Relaxed structures from a DFT study of interstitial H near the interface of HfSiO4 on Si(001)

They can include metastable forms and reference structures, such as a clean host or a free molecule. Learned potentials proposed many of the starting structures, and made any amorphous part.

A periodic cell (H9Hf38O176Si246, charge -1), relaxed in HSE06:
469
Lattice="10.8885 10.8885 0 -10.8885 10.8885 0 -1.2979 0.0441 32.6726" pbc="T T T"
O 1.194 3.941 0.105
O 3.6 6.833 0.107
O 1.201 14.834 0.097
O -1.647 12.329 0.172
O 9.306 12.282 0.152
O 3.656 17.712 0.166
Si 4.816 5.77 0.44
Si -5.279 10.264 0.428
Si 0.251 16.133 0.441
Si 0.25 5.231 0.479
Si 5.629 10.254 0.465
Si 4.858 16.645 0.48
Si -3.474 8.671 0.634
Si -2.787 13.407 0.638
Si 8.163 13.367 0.611
Si 2.55 7.94 0.734
Si 7.431 8.668 0.654
Si -0.546 11.248 0.717
Si 2.562 18.812 0.712
Si 2.26 2.874 0.765
Si 10.389 11.219 0.792
Si 2.277 13.786 0.77
Si -1.55 4.176 1.745
Si -1.558 15.086 1.729
Si -4.419 6.881 1.815
Si 6.446 6.876 1.796
Si -7.052 9.54 1.847
Si -4.408 12.135 1.762
Si 6.512 12.137 1.758
Si 3.836 4.146 1.903
Si 3.846 9.535 1.869
Si -1.714 9.583 1.896
Si 9.17 9.581 1.939
Si 3.849 15.038 1.929
Si 1.039 1.448 2.124
Si 1.107 6.738 2.071
Si 1.038 12.314 2.064
Si 1.105 17.627 2.051
Si -2.988 5.491 3.102
Si -2.999 16.386 3.094
Si -0.335 8.185 3.229
Si -8.41 10.89 3.249
Si 2.469 10.892 3.241
Si -5.696 13.577 3.155
Si 5.209 13.57 3.155
Si -0.328 19.062 3.236
Si -0.314 2.88 3.338
Si -5.767 8.164 3.279
Si 5.126 8.154 3.29
Si -3.042 10.929 3.287
Si 7.842 10.929 3.311
Si -0.317 13.751 3.297
Si 2.507 5.432 3.39
Si 2.5 16.328 3.388
Si -4.324 14.979 4.495
Si 6.568 14.979 4.501
Si -1.69 6.824 4.574
Si -4.393 9.54 4.622
Si 1.079 9.532 4.573
Si 6.491 9.538 4.635
Si -7.074 12.279 4.587
Si -1.669 12.325 4.604
Si 3.816 12.277 4.579
Si 9.219 12.327 4.622
Si -1.696 17.709 4.572
Si 1.084 20.417 4.576
Si 1.086 4.127 4.712
Si 3.822 6.83 4.702
Si 1.08 15.001 4.688
Si 3.82 17.726 4.696
Si -0.277 10.928 5.917
Si 10.615 10.925 5.922
Si -5.668 16.319 5.944
Si 5.217 16.323 5.938
Si 2.449 2.716 5.989
Si -0.31 5.509 5.981
Si -3.025 8.175 5.964
Si 2.421 8.203 5.989
Si 7.866 8.173 5.969
Si -5.739 10.92 5.969
Si 5.14 10.916 5.973
Si 2.448 13.605 5.978
Si -3.014 13.666 5.959
Si 7.873 13.669 5.97
Si -0.314 16.382 5.968
Si 2.423 19.092 5.992
Si -1.649 4.125 7.339
Si -4.358 6.804 7.34
Si 1.055 6.851 7.332
Si -7.1 9.567 7.343
Si -1.637 9.558 7.277
Si 3.783 9.564 7.346
Si 9.253 9.557 7.281
Si -9.812 12.249 7.335
Si 1.077 12.25 7.329
Si -4.369 12.287 7.305
Si 6.514 12.287 7.306
Si -7.062 14.987 7.302
Si -1.65 15.008 7.334
Si 3.824 14.988 7.295
Si -4.357 17.691 7.344
Si 1.053 17.731 7.322
Si 2.445 5.471 8.639
Si -3.003 10.908 8.639
Si 7.883 10.908 8.639
Si 2.443 16.358 8.636
Si -0.285 2.744 8.682
Si -2.999 5.465 8.72
Si -5.736 8.181 8.684
Si -0.294 8.215 8.673
Si 5.152 8.18 8.685
Si -8.457 10.91 8.717
Si 2.427 10.911 8.717
Si -5.716 13.64 8.672
Si -0.284 13.63 8.679
Si 5.168 13.642 8.67
Si -2.998 16.35 8.72
Si -0.293 19.097 8.669
Si -1.673 1.375 10.018
Si 1.106 4.115 10.012
Si -7.116 6.819 10.033
Si 3.773 6.82 10.037
Si -1.636 6.856 10.041
Si 6.54 9.55 10.023
Si -4.347 9.55 10.023
Si -7.066 12.291 10.029
Si -1.67 12.262 10.019
Si 3.82 12.292 10.027
Si 1.106 15.002 10.01
Si -1.636 17.743 10.04
Si -4.379 4.096 10.061
Si -9.824 9.531 10.054
Si 1.062 9.535 10.059
Si -4.377 14.984 10.063
Si -3.038 2.703 11.411
Si -5.749 5.475 11.399
Si -0.253 5.488 11.358
Si -8.465 8.168 11.422
Si -3.004 8.193 11.415
Si 2.422 8.169 11.424
Si -11.207 10.898 11.37
Si -5.705 10.925 11.372
Si -0.319 10.9 11.375
Si 5.182 10.925 11.372
Si -3.037 13.59 11.411
Si -8.397 13.672 11.38
Si 2.491 13.672 11.379
Si -5.748 16.362 11.4
Si -0.253 16.375 11.357
Si -3.004 19.08 11.413
Si -1.641 4.118 12.649
Si -9.788 12.271 12.621
Si 1.102 12.272 12.623
Si -1.64 15.007 12.647
Si -7.055 9.558 12.705
Si 3.833 9.559 12.706
Si -4.394 6.833 12.753
Si 1.07 6.802 12.808
Si -1.66 9.56 12.789
Si -4.403 12.243 12.831
Si 6.485 12.244 12.83
Si -7.059 15.012 12.816
Si 3.83 15.011 12.815
Si -4.395 17.722 12.753
Si 1.071 17.69 12.806
Si -1.66 20.449 12.787
Si -0.235 2.758 13.918
Si -0.233 13.649 13.916
Si -3.033 5.403 14.029
Si -8.444 10.933 13.988
Si 2.446 10.934 13.991
Si -3.033 16.292 14.026
Si -5.719 8.246 14.128
Si -0.321 8.172 14.144
Si 5.168 8.246 14.129
Si -0.321 19.06 14.141
Si 2.469 5.476 14.192
Si -3.047 10.861 14.197
Si 7.841 10.862 14.196
Si -5.735 13.635 14.227
Si 5.154 13.636 14.227
Si 2.47 16.365 14.19
Si -1.585 1.447 15.273
Si -1.583 12.336 15.268
Si 1.057 4.038 15.401
Si -1.799 6.826 15.414
Si -9.737 9.557 15.367
Si 1.152 9.558 15.371
Si 1.057 14.929 15.4
Si -1.799 17.714 15.411
Si -7.03 6.874 15.529
Si 3.856 6.876 15.532
Si -7.219 12.274 15.489
Si 3.672 12.275 15.49
Si -4.277 4.071 15.557
Si -4.279 14.961 15.554
Si -4.366 9.487 15.673
Si 6.522 9.488 15.671
Si -0.497 5.304 16.564
Si -11.024 11.072 16.561
Si -0.135 11.076 16.559
Si -0.499 16.193 16.564
Si -5.26 5.875 16.687
Si -5.26 16.764 16.686
Si -2.526 2.963 16.792
Si -8.154 8.53 16.803
Si 2.735 8.533 16.81
Si -5.996 10.789 16.809
Si 4.894 10.789 16.811
Si -2.527 13.852 16.783
Si -3.558 7.54 16.879
Si -8.886 13.323 16.868
Si 2.004 13.326 16.864
Si -3.558 18.43 16.874
O -1.521 4.2 17.218
O -1.522 15.087 17.216
O -9.992 12.145 17.306
O 0.898 12.149 17.305
O -7.05 9.646 17.497
O 3.841 9.646 17.5
H -0.903 10.334 17.588
H -0.901 21.215 17.589
O 0.309 6.183 17.659
O 0.306 17.073 17.658
O -2.676 2.059 18.106
H -5.645 5.509 18.071
O -5.538 11.696 18.101
O 5.354 11.692 18.104
O -2.68 12.941 18.093
H -5.642 16.399 18.072
O -8.82 8.207 18.257
O 2.068 8.213 18.265
O -8.542 13.844 18.355
O 2.348 13.851 18.352
O -3.249 7.531 18.487
O -3.249 18.421 18.482
Hf 0.586 7.167 19.296
Hf 0.585 18.055 19.296
O -7.733 11.531 19.614
O 3.155 11.537 19.616
Si -6.104 11.887 19.599
Si 4.788 11.886 19.602
O -0.97 8.559 19.765
O -11.217 11.333 19.826
O -0.323 11.334 19.823
O -0.973 19.446 19.767
Hf -7.691 9.416 19.887
Hf 3.197 9.425 19.907
Hf -2.057 1.722 19.972
O -1.069 5.884 20.007
O -6.732 7.73 20.041
Hf -2.054 12.608 19.953
Hf -9.367 12.99 20
Hf 1.528 12.999 19.996
O -1.073 16.771 20.001
O 4.15 7.737 20.057
O -0.112 3.26 20.158
O -5.803 13.339 20.212
O 5.092 13.337 20.214
O -0.113 14.147 20.151
O 4.35 15.934 20.235
O 1.954 6.255 20.301
O -9.62 9.215 20.314
O 1.27 9.218 20.327
O -3.384 11.278 20.302
O 7.491 11.285 20.306
O -6.547 15.944 20.252
O 1.96 17.142 20.292
Hf -2.645 7.285 20.363
O -2.558 14.525 20.436
Hf -2.649 18.176 20.359
O -2.555 3.643 20.454
Si -0.229 9.842 20.499
O -5.685 10.54 20.465
O 5.195 10.54 20.474
Si -0.23 20.729 20.502
Si -1.167 4.391 20.726
Si 3.519 6.383 20.72
Si -1.173 15.277 20.715
Si 3.529 17.262 20.703
Si -6.638 14.514 21.001
Si 4.261 14.513 21.002
O -8.178 14.072 21.085
O 2.718 14.074 21.085
O -3.292 8.985 21.264
O 7.584 8.985 21.26
Si -4.267 10.359 21.439
Si 6.618 10.364 21.448
O -3.837 17.109 21.65
O -3.824 6.225 21.66
O -9.498 11.832 21.869
O 1.38 11.844 21.881
O -7.71 9.755 22.027
O -1.557 1.645 22.109
O 3.164 9.774 22.052
O -0.619 9.906 22.058
O -1.563 12.542 22.1
O -0.614 20.787 22.06
O -0.918 4.74 22.296
O -7.25 6.588 22.277
O 3.614 6.611 22.294
O -1.59 7.363 22.339
O -0.933 15.618 22.288
O -1.599 18.242 22.33
O -5.981 14.764 22.493
O 4.922 14.764 22.491
O -5.146 9.242 22.6
O 5.73 9.246 22.606
Si -8.224 11.172 22.694
Si 2.656 11.194 22.714
O 6.922 11.45 22.663
O -3.974 11.453 22.651
O -7.073 12.242 22.92
O 3.812 12.257 22.92
Si 8.034 12.539 23.144
Si -2.872 12.553 23.118
Si -1.22 6.044 23.217
Hf -3.537 8 23.193
Si -1.23 16.923 23.21
Hf -3.544 18.886 23.186
Hf -4.316 5.019 23.34
Hf -6.748 8.183 23.328
Hf 4.134 8.201 23.346
Hf -11.072 11.263 23.334
Hf -0.194 11.28 23.316
Hf -4.332 15.921 23.331
O -3.516 3.105 23.377
O -3.546 13.994 23.361
O -5.143 6.959 23.887
O 5.732 6.958 23.889
O -8.785 7.957 24.015
O 2.077 8.025 24.018
O -2.638 16.788 24.043
O -2.627 5.908 24.052
O -9.039 10.853 24.062
O 1.834 10.912 24.095
O 0.054 6.203 24.171
Hf -6.342 13.579 24.198
Hf 4.538 13.588 24.209
O 0.044 17.071 24.161
O -1.986 11.882 24.345
O 8.924 11.856 24.359
O 7.858 9.116 24.637
O -3.028 9.134 24.657
Si 1.343 6.849 24.873
Si 1.34 17.692 24.879
O -0.246 10.038 24.96
O -5.252 12.201 25.022
O 5.648 12.229 25.011
O -0.229 20.91 24.968
O -5.284 4.386 25.153
O 2.462 5.715 25.198
O -6.907 9.193 25.166
O 3.96 9.216 25.188
O -5.27 15.264 25.158
O 2.422 16.528 25.215
O -7.897 14.056 25.309
O 2.986 13.994 25.356
H 0.732 2.034 25.738
Hf -9.127 9.414 25.715
Hf 1.739 9.456 25.733
Hf -2.039 10.325 25.811
Hf 8.857 10.25 25.855
Si 2.514 4.44 26.193
O 0.958 7.701 26.191
Si 2.509 15.272 26.23
O 0.956 18.553 26.187
Si -4.999 11.984 26.58
Si 5.947 11.989 26.561
Si -6.38 9.256 26.703
Si 4.512 9.312 26.717
O 7.451 11.497 26.849
O 1.051 4.379 26.906
O -3.453 11.596 26.907
O -9.538 10.818 27.035
Si -10.406 12.131 26.957
O -1.071 12.077 26.958
O 1.059 15.166 26.96
O -1.083 0.978 27.055
O -5.285 8.132 27.09
O 5.623 8.205 27.104
O -5.805 10.703 27.078
O 5.016 10.789 27.068
Hf -5.198 4.438 27.22
O 1.178 10.655 27.21
Hf -5.202 15.307 27.216
O -5.292 13.38 27.301
O 5.729 13.403 27.29
O -1.956 9.188 27.43
O -7.321 15.501 27.437
O -1.929 19.889 27.376
O -7.768 9.11 27.501
O 3.14 9.145 27.541
O 3.582 15.499 27.454
O -3.314 4.882 27.705
O -3.287 15.589 27.733
Si 0.192 11.683 27.831
O -9.856 12.977 28.288
O 1.111 12.916 28.416
Si 5.752 7.64 28.645
O -5.761 17.025 28.628
O -1.364 3.337 28.732
Hf 0.545 4.151 28.743
O -5.763 6.175 28.716
Si -5.159 7.685 28.67
Hf -2.497 12.019 28.675
Hf 8.451 11.963 28.716
Hf 0.577 15.005 28.804
Si -2.281 4.699 28.933
Si -2.462 8.925 28.934
O -7.421 11.775 28.924
O -1.345 14.1 28.899
Si -2.485 19.734 28.876
Si -2.265 15.494 28.983
O -0.948 16.497 29.04
O -3.559 18.504 29.023
O -0.958 5.706 29.062
O -3.575 7.74 29.053
O 3.507 11.738 29.098
O -0.608 11.208 29.19
O 7.689 10.209 29.305
Si -8.678 12.587 29.437
O -3.065 10.314 29.484
O 4.846 8.531 29.62
O -6.069 8.634 29.578
Hf -7.642 9.86 29.65
Si 2.281 12.593 29.602
O -5.663 14.705 29.556
O 5.25 14.708 29.553
O -0.863 0.538 29.657
Hf 3.629 5.024 29.7
O 1.586 5.744 29.654
Hf 3.326 9.784 29.696
Hf 3.666 15.933 29.741
O 1.601 16.618 29.655
O -9.367 8.835 29.849
O -3.737 12.983 29.783
O 7.198 12.986 29.797
O -8.563 14.196 29.822
O -1.173 19.42 29.848
O -1.131 8.54 29.851
O 1.578 8.805 29.933
O 2.383 14.202 29.915
O -3.178 4.597 30.287
O -3.191 15.455 30.323
Si -4.318 3.413 30.416
Hf 0.138 7.034 30.405
Si -4.359 14.303 30.431
Hf 0.148 17.965 30.374
O -9.274 11.53 30.509
O 1.543 11.576 30.635
Hf -10.786 10.182 30.72
Hf 0.161 10.118 30.754
O 3.93 5.367 31.594
O -7.062 10.304 31.559
O 3.833 10.267 31.596
O 3.974 16.247 31.633
O -0.955 16.978 31.705
O -0.949 6.103 31.751
H -4.33 8.3 31.948
H 6.577 8.321 31.962
O -4.773 14.092 31.971
O 6.178 14.094 31.967
O 0.466 19.234 32.013
O 0.403 8.44 32.074
O -1.053 10.798 32.083
H -9.263 13.076 32.337
O -11.741 10.629 32.352
H 1.678 13.122 32.353
